First-principles data

| formula | case | method | remark | result |
|---|---|---|---|---|
| amorphous oxide with a metal composition of In:Ga:Zn = 1:2:1 | O atom (bonded to 1 Ga and 2 Zn; 2.91 Å from the defect) at interstitial H (charge +1; as a hydroxyl; nearest metals Ga at 2.5 Å, Ga at 2.5 Å, In at 2.6 Å, Ga at 2.9 Å and Ga at 3.3 Å) | r2SCAN | such values missed their lab check; a learned potential made the glass | quadrupole coupling C_Q of ¹⁷O 5.22 MHz; field-gradient asymmetry η 0.58 |
| a-InGaZnO4 (cooling rate 270 K/ps) | O atom (bonded to 2 In and 2 Zn; 2.56 Å from the defect) at interstitial H (charge +1; as a hydroxyl; nearest metals In at 2.6 Å, In at 2.7 Å, In at 2.8 Å, Ga at 2.8 Å and Zn at 2.9 Å) | LAK on r2SCAN geometries | such values missed their lab check; a learned potential made the glass; includes a lasting rearrangement of the glass | quadrupole coupling C_Q of ¹⁷O 3.10 MHz |
| amorphous In-Zn-O with In:Zn = 1:1 | O atom (bonded to 4 In at 2.15 to 2.32 Å), defect-free, quenched sample 1 | r2SCAN with semicore states | such values missed their lab check; a learned potential made the glass | quadrupole coupling C_Q of ¹⁷O -2.97 MHz |
| amorphous In2O3 | O atom (bonded to 4 In at 2.10 to 2.32 Å) (the lower in coupling of 2 such), defect-free, quenched sample 3 | HSE06 on r2SCAN geometries | such values missed their lab check; a learned potential made the glass | quadrupole coupling C_Q of ¹⁷O -2.62 MHz |
| amorphous oxide with a metal composition of In:Ga:Zn = 1:1:4 | O atom (bonded to 2 In and 2 Zn at 1.96 to 2.13 Å), defect-free, quenched sample 1 | r2SCAN | such values missed their lab check; a learned potential made the glass; the sign means little, as η is near 1 | quadrupole coupling C_Q of ¹⁷O 2.89 MHz; field-gradient asymmetry η 0.90 |
| amorphous oxide with a metal composition of In:Ga:Zn = 3:1:1 | O atom (bonded to 4 In; 2.92 Å from the defect) at interstitial H (charge +1; as a hydroxyl; nearest metals In at 2.6 Å, In at 2.6 Å, In at 2.8 Å, In at 2.9 Å and In at 3.1 Å) | LAK on r2SCAN geometries | such values missed their lab check; a learned potential made the glass | quadrupole coupling C_Q of ¹⁷O 0.90 MHz |
| amorphous Ga-Zn-O with Ga:Zn = 1:2 | O atom (bonded to 3 Zn; 2.86 Å from the defect) at interstitial H (charge -1; as H on metal; nearest metals Zn at 1.7 Å, Zn at 1.7 Å, Zn at 2.8 Å, Ga at 2.8 Å and Zn at 3.1 Å) | LAK on r2SCAN geometries | such values missed their lab check; a learned potential made the glass; usually not the lowest form at this charge | quadrupole coupling C_Q of ¹⁷O 4.52 MHz |
| amorphous oxide with a metal composition of In:Ga:Zn = 1:3:6 | O atom (bonded to 1 Ga and 3 Zn; 3.28 Å from the defect) at an O vacancy (charge 0; the missing O was bonded to 4 Zn; nearest metals Zn at 1.6 Å, Zn at 1.7 Å, Zn at 1.8 Å, Zn at 1.9 Å and Zn at 2.7 Å) | r2SCAN | such values missed their lab check; a learned potential made the glass | quadrupole coupling C_Q of ¹⁷O -2.55 MHz; field-gradient asymmetry η 0.48 |